1. Sn3WS5 in Pc: HSE06+D3 atomic volume 21.3 Å³/atom
2. Rb2La2Ta2O9 in P4/mmm: DFT (r2SCAN) E_ST (electron) 0.50 eV, separation between the self-trapped electron level and the bottom of the conduction band 1.70 eV, Ta-site electron polaron level below the conduction band edge 1.70 eV
3. Rb2CeS3 in C2/m: r2SCAN+rVV10 compression modulus 36 GPa
4. Pd5S (001) surface in I4/m: RPBE DFT-RPBE adsorption energy E_ads of H -0.14 eV
5. Pr2CCl2 in R-3m: r2SCAN+rVV10 (remark: 4f moments left out) total magnetic moment per atom 0.00 μB/atom
6. TlLa16Ir15O48 in P-1: r2SCANh (remark: with spin-orbit coupling) E_compound − E_competing phases 52 meV/atom
7. Cs3LiSi4 in Pnma: DFT (r2SCAN) crystallographic density D_x 3.13 g/cm^3, E_compound − E_competing phases -1 meV/atom, cohesive energy (E_coh) 2.98 eV atom⁻¹
8. WC-type MoP, face: (0 0 1): DFT (r2SCAN) Wulff-averaged surface energy 2.20 J m-2, flatness of the Wulff polyhedron 1.02, particle elongation (Gibbs–Wulff construction) 1, equilibrium morphology sphericity 0.95, energy of formation of a 5 nm nanocrystal -0.460 eV atom⁻¹, contribution of {0001} to the surface area of the equilibrium crystal shape (ECS) 3 %